Computed values

clinoenstatite-type MgGeO₃, (110) surface plane by band alignment (HSE06, as a correction to r2SCAN+rVV10) (remark: about 0.3 eV less on a face of like energy) => Ev(InP) − Ev (HSE06, lowest-energy facet) 2.58 eV